Calculated properties

r2SCAN predicts that the (11-20) surface plane of AlO6ScY2 (No. 148) (5.5 Å thick film) has a calculated electronic band gap of 4.16 eV. optB88-vdW gives the (110) surface plane of HfIrSn (No. 216) (8.9 Å thick film) a calculated electronic band gap of 0.00 eV. HSEsol gives the (110) surface plane of MgPd2Zr (No. 123) (6.8 Å thick film) a calculated electronic band gap of 0.00 eV. HSE06 gives the (11-20) surface plane of LaSSeY (No. 160) (8.0 Å thick film) a calculated electronic band gap of 0.00 eV. r²SCAN+SOC predicts that C3Hf2Zr2 (No. 2) has a calculated electronic band gap of 0.00 eV. DD-r²SCANH gives AuBO2 (C2/c) a calculated electronic band gap of 3.91 eV. HSE12s predicts that the (010) surface plane of MgPPd3 (No. 11) (5.9 Å thick film) has a calculated electronic band gap of 0.00 eV. LDA predicts that the (100) surface of Ca2Ag (I4/mcm) (14.8 Å film) has a calculated electronic band gap of 0.00 eV. HSEsol gives the (11-20) surface of MgCdHg3S5 (R3m) (8.3 Å film) a calculated electronic band gap of 2.05 eV. optB88-vdW predicts that the (101) surface plane of AlIn4Mg5 (No. 123) (9.4 Å thick film) has a calculated electronic band gap of 0.00 eV. r2SCAN predicts that the (110) surface plane of AgGaZn2 (No. 123) (9.6 Å thick film) has a calculated electronic band gap of 0.00 eV. WC predicts that an isolated sheet of STeW (No. 6) (1L nanosheet) has a calculated electronic band gap of 1.23 eV. vdW-DF2 gives a slab model of the (10-10) surface of B6MgSc2 (approximately 14 Å in thickness, {11-20}-oriented with respect to the parent hexagonal axes) a calculated electronic band gap of 0.00 eV. r²SCAN+D4 predicts that an isolated sheet of ClGa (No. 12) (N = 2 layers) has a calculated electronic band gap of 0.98 eV. HSE06 gives the (001) surface plane of As4Ba3Si2 (No. 15) (9.7 Å thick film) a calculated electronic band gap of 1.38 eV. r2SCAN predicts that a (10-11) film of SrO (about 15 Å thick) has a calculated electronic band gap of 2.20 eV.